WMoTe2Se2, sheet | HSE06@PBE | ionization energy: 4.98 eV
Sc3AlN4 (C2/m), (010) surface, 6.2 Å film | r2SCAN | ionization energy: 3.60 eV
alpha-GeTe (R3m), (11-20) surface, 8.4 Å film | HSE06@PBE | ionization energy: 4.97 eV
GeSnO4 (P21/c), (001) surface, 7.7 Å film | r2SCAN | ionization energy: 7.53 eV